Computed values

Q: What does HSE06 on r2SCAN+rVV10 geometries give for an anatase-type TiO2–SnO2 superlattice with (100) stacking (alternating 1 and 1 cation planes, zero stress) (remark: not checked against measurements)?
A: The energy relative to 0.5 anatase TiO2 + 0.5 rutile SnO2 is 184.2 meV per formula unit.